At the DFT-PBE level, the (100) face of Y₂BiO₂ in No. 139 (3.9 Å thick film) (remark: doubtful) shows a density of states within about 0.2 eV of the Fermi energy of 0.410 states/eV per atom.